At the HSE06+rVV10 on r²SCAN+rVV10 geometries level, single Bi atom on free-standing graphene with a six-atom vacancy (one ring removed) whose 6 edge atoms are substituted by N (remark: the same calculation in r2SCAN+rVV10 missed its lab check) shows a binding energy at the most stable site, relative to the free atom (positive = bound) of 3.84 eV and an energy at the most stable site relative to an adatom on the pristine sheet of -3.65 eV.
According to r²SCAN+rVV10, isolated Au atom on substrate-free single-layer h-BN with a 21.8° misorientation tilt boundary of pentagons and heptagons having homonuclear N-N bonds (remark: this method missed its lab check) has a binding energy at the most stable site, relative to the free atom (positive = bound) of 0.65 eV, an energy of the transition state for crossing the sheet, with the free atom as zero of 3.12 eV, an adsorption energy at the most stable site relative to bulk Au, negative if more stable than the bulk of 3.17 eV, a transition-state energy of through-layer migration, bulk gold as reference of 6.93 eV, an energy at the most stable site relative to an adatom on the pristine sheet of -0.11 eV and a saddle-point energy for permeation through the sheet, relative to an adatom on the pristine sheet of 3.66 eV.